Computed values

PBEsol gives ordered Si1.5Ge0.5C (110) (space group C222_1, orthorhombic) (film 13.6 angstroms in thickness) an electron affinity of 4.25 eV.

PBE predicts that LiP5 (100) (space group Pna2_1, orthorhombic) (film 10.5 angstroms in thickness) has an electron affinity of 3.84 eV.

PBEsol gives the (010) surface of InAl2AsBi2 (space group Cm) (4.5 Å film) an electron affinity of 3.40 eV.

HSE06@PBE gives a two-dimensional (2D) nanosheet of AlAgCl4 (space group C2/m, monoclinic) (4L) an electron affinity of 3.16 eV.

PBE gives the (110) surface of C (space group Fd-3m) (7.5 Å film, hydrogen-capped) an electron affinity of 1.04 eV.

PBE gives ordered Ge0.25Si0.75 (001) (space group Cmcm, orthorhombic) (7.8 Å thick hydrogen-passivated film) an electron affinity of 3.46 eV.

HSE06@PBE gives Ga2AlAs3 (010) (space group Cmc2_1, orthorhombic) (film 6.9 angstroms in thickness) an electron affinity of 3.43 eV.

PBE predicts that the (11-20) surface of LiNbO2 (space group P63/mmc) (5.8 Å film) has an electron affinity of 2.84 eV.

HSE06 gives antifluorite Li2Se (111) (film 10.3 angstroms in thickness) an electron affinity of 1.19 eV.

PBEsol gives the (10-10) surface of wurtzite AlN (space group P63mc) (8.1 Å film) an electron affinity of 3.13 eV. Experimentally, AlN (wurtzite, P63mc) has an electron affinity of 1.9 eV (298 K).

HSE06@PBE predicts that a two-dimensional (2D) nanosheet of beta-GaSe (1 monolayer) has an electron affinity of 3.46 eV. As measured, GaSe (phase not stated) has an electron affinity of 3.35 eV.

optB88-vdW predicts that a two-dimensional (2D) nanosheet of CdI2-type HfS2 (4L) has an electron affinity of 5.43 eV.